Calculated properties

* C_O with added H near the a-HfO<sub>2</sub>/a-InGaZn<sub>4</sub>O<sub>7</sub> interface, 0.2 Å into the a-HfO<sub>2</sub> from interface 1: r²SCAN (remark: one site in one model; the glass itself may hold the carrier; the passivant doesn't stay bonded at the defect; includes a wider rearrangement of the stack; an unsure charge correction; the same calculation in HSE06 missed its lab check) defect level (+7/+5) above E<sub>V</sub> of a-InGaZn<sub>4</sub>O<sub>7</sub> 1.22 eV